With r2SCAN with HSE06 band edges, we obtain for Ta3Cr on amorphous ZrO2 (remark: a learned potential made the glass; doubtful) a hole barrier height of 4.017 eV.
Calculations on the monolayer GaS/PdBi₂ interface with r2SCAN+rVV10 with HSE06 band edges (remark: this method failed a lab check: a barrier's change between two contacts, against spectra) yield an electron barrier height of 0.361 eV and a hole barrier height of 2.914 eV.